r2SCAN+U predicts that CuF$_{2}$ (copper fluoride) (#60) has a net magnetization of 0.00 Bohr magnetons per atom. r²SCAN predicts that Ni$_{12}$CuGa$_{3}$ intermetallic (#123) has a net magnetization of 0.31 Bohr magnetons per atom. r²SCAN gives Cr$_{2}$FePd$_{9}$ intermetallic (#123) a net magnetization of 0.00 Bohr magnetons per atom. r²SCAN gives ZnMn4Se8 (F-43m) a net magnetization of 1.08 Bohr magnetons per atom. r²SCAN gives RbCoTiSe$_{3}$ (rubidium cobalt titanium selenide) (#11) a net magnetization of 0.00 Bohr magnetons per atom. r²SCAN predicts that Ti2VZnC (P4/mmm) has a net magnetization of 0.00 Bohr magnetons per atom. r2SCAN+rVV10 predicts that KTl2Pa3S8 (R3m) has a net magnetization of 0.14 Bohr magnetons per atom. r2SCAN+U gives Ba$_{2}$PuO$_{5}$ (barium plutonium oxide) (#15) a net magnetization of 0.00 Bohr magnetons per atom. r²SCAN predicts that Ti$_{5}$VRu$_{4}$ intermetallic (#123) has a net magnetization of 0.00 Bohr magnetons per atom. r²SCAN gives Li3Pa2USe6 (C2/m) a net magnetization of 0.00 Bohr magnetons per atom. r2SCAN+U predicts that Na$_{4}$FeO$_{3}$ (sodium iron oxide) (#14) has a net magnetization of 0.00 Bohr magnetons per atom. r2SCAN+rVV10 predicts that La$_{3}$GdO (lanthanum gadolinium oxide) (#221) has a net magnetization of 0.00 Bohr magnetons per atom. r²SCAN gives TaNbMnB4 (Imm2) a net magnetization of 0.36 Bohr magnetons per atom. r2SCAN+rVV10 gives RbBe2PuCl8 (R-3) a net magnetization of 0.42 Bohr magnetons per atom. r²SCAN predicts that NiPd$_{12}$Au$_{6}$ intermetallic (#148) has a net magnetization of 0.19 Bohr magnetons per atom. r2SCAN+U gives CaV$_{2}$O(PO$_{4}$)$_{2}$ (#62) a net magnetization of 0.29 Bohr magnetons per atom. r²SCAN predicts that Rh$_{6}$PdPt$_{5}$ intermetallic (#71) has a net magnetization of 0.17 Bohr magnetons per atom. r2SCAN+U predicts that Sr2FeTaO6 (P21/c) has a net magnetization of 0.00 Bohr magnetons per atom. r²SCAN gives CeCuS2 (P21/c) a net magnetization of 0.25 Bohr magnetons per atom. r2SCAN+U predicts that Li$_{2}$CoMn(PO$_{4}$)$_{2}$ (#11) has a net magnetization of 0.00 Bohr magnetons per atom. r²SCAN predicts that ScIr$_{4}$Sn$_{6}$ intermetallic (#121) has a net magnetization of 0.00 Bohr magnetons per atom. r2SCAN+U gives VOF (#14) a net magnetization of 0.00 Bohr magnetons per atom. r2SCAN+U gives Fr$_{2}$Cu$_{3}$SnF$_{12}$ (francium copper tin fluoride) (#166) a net magnetization of 0.06 Bohr magnetons per atom. r²SCAN gives Sr$_{3}$RuN$_{3}$ (strontium ruthenium nitride) (#63) a net magnetization of 0.00 Bohr magnetons per atom. r²SCAN gives Fe$_{2}$TaSn intermetallic (#225) a net magnetization of 0.00 Bohr magnetons per atom. r2SCAN+rVV10 gives C18H10Cr2O6 (P21/c) a net magnetization of 0.00 Bohr magnetons per atom. r2SCAN+rVV10 gives Na$_{3}$YPu$_{2}$Te$_{6}$ (sodium yttrium plutonium telluride) (#12) a net magnetization of 0.00 Bohr magnetons per atom. r²SCAN gives Sc$_{4}$MnRh$_{5}$ intermetallic (#123) a net magnetization of 0.46 Bohr magnetons per atom. r²SCAN predicts that Ra3EuNb2O9 (P-3m1) has a net magnetization of 0.47 Bohr magnetons per atom. r2SCAN+U+rVV10 gives CsCu2PtCl8 (R-3, No. 148) a net magnetization of 0.08 Bohr magnetons per atom. r²SCAN gives Ti$_{4}$Nb$_{2}$Mn intermetallic (#12) a net magnetization of 0.00 Bohr magnetons per atom. r²SCAN predicts that Ba$_{3}$Cu$_{2}$Ga$_{4}$ intermetallic (#187) has a net magnetization of 0.03 Bohr magnetons per atom.